| compound | symmetry | system | method | result |
|---|---|---|---|---|
| PdPt3GeSi3 | R3 | on the lattice of PdNi3GeSi3 | DFT (r2SCAN) | average nearest-neighbor distance 2.370 Å; average distance from the Pt site to its 13 nearest neighbors 2.667 Å |
| HfPtS₃Te | P3m1 | keeping the TiPtS₃Te lattice | r2SCAN+rVV10 | average nearest-neighbor distance 2.506 Å; average distance from the Hf site to its 6 nearest neighbors 2.530 Å |